Calculated properties

hexagonal Mg2PdAl (No. 194) | PET-OMAD-S (machine-learned potential) | formation enthalpy: -0.5 eV/atom
tetragonal Na4SnSe4 (No. 114) | vdW-DF3-opt1 (remark: doubtful: it includes the strain energy of another functional's geometry) | formation enthalpy: -1.0 eV/atom
monoclinic tantalum(V) oxide (No. 12) | OFR2 (remark: doubtful: it relaxed to a cell whose proportions differ from the given one's by over 8%) | formation enthalpy: -2.7 eV/atom [experiment: Ta2O5 (phase not stated): formation enthalpy -3.1 eV/atom (298 K)]
Sc5Se4S (I4/m) | PET-MAD-S 1.6 (machine-learned potential) | formation enthalpy: -1.9 eV/atom
triclinic Al2Ga4P5As (No. 1) | SCAN+rVV10 (remark: doubtful: it includes the strain energy of another functional's geometry) | formation enthalpy: -0.5 eV/atom
Sc3AgAl3Ge2 (P-62m) | r²SCAN | formation enthalpy: -0.6 eV/atom
orthorhombic Co2Ni3Al3 (No. 38) | SevenNet-0 (machine-learned potential) (remark: doubtful: it relaxed to a cell whose proportions differ from the given one's by over 8%) | formation enthalpy: -0.5 eV/atom
triclinic Cs2Li2SiO4 (No. 2) | SevenNet-0+D3(BJ) (machine-learned potential) | formation enthalpy: -2.3 eV/atom
Hf2Nb2TaTi3C8 (P1) | DFT-LDA (remark: doubtful: it includes the strain energy of another functional's geometry) | formation enthalpy: -0.9 eV/atom
cubic bismuth orthosilicate (No. 220) | DFT-LDA (remark: doubtful: it includes the strain energy of another functional's geometry) | formation enthalpy: -2.4 eV/atom
monoclinic Hf2TiSnS6Se2 (No. 8) | PET-MAD-S 1.6 (machine-learned potential) (remark: doubtful: it includes the strain energy of another functional's geometry) | formation enthalpy: -1.3 eV/atom
orthorhombic BeCdSi2P4 (No. 40) | GGA-PBEsol | formation enthalpy: -0.2 eV/atom
hexagonal SrPdSn (No. 189) | r²SCAN | formation enthalpy: -0.8 eV/atom
triclinic VS3 (No. 2) | vdW-DF2 (remark: doubtful: it includes the strain energy of another functional's geometry) | formation enthalpy: -0.7 eV/atom
orthorhombic Zr5Sc3Si (No. 42) | GGA-PBEsol | formation enthalpy: -0.2 eV/atom
trigonal NbVInC (No. 164) | OFR2 (remark: doubtful: it includes the strain energy of another functional's geometry) | formation enthalpy: -0.5 eV/atom
tetragonal Rh4PdAl5 (No. 123) | SevenNet-0 (machine-learned potential) | formation enthalpy: -1.1 eV/atom
phenacite-type lithium tungsten oxide | r²SCAN | formation enthalpy: -2.4 eV/atom [experiment: formation enthalpy -1603 kJ/mol]
tetragonal CaMgAgGaSe4 (No. 82) | optB88-vdW (remark: doubtful: it includes the strain energy of another functional's geometry) | formation enthalpy: -1.0 eV/atom
Cd2SnS2Se (P3m1) | SOGGA (remark: doubtful: it includes the strain energy of another functional's geometry) | formation enthalpy: -0.5 eV/atom
tetragonal MnCo4 (No. 87) | BEEF-vdW (remark: doubtful: it includes the strain energy of another functional's geometry) | formation enthalpy: 0.1 eV/atom
tetragonal YbCu2Si2 (No. 139) | SevenNet-l3i5 (machine-learned potential) | formation enthalpy: -0.5 eV/atom
monoclinic AlIn4P2Sb3 (No. 8) | DFT-LDA (remark: doubtful: it includes the strain energy of another functional's geometry) | formation enthalpy: -0.1 eV/atom
orthorhombic HfZr2Co (No. 36) | DFT-LDA (remark: doubtful: it includes the strain energy of another functional's geometry) | formation enthalpy: -0.2 eV/atom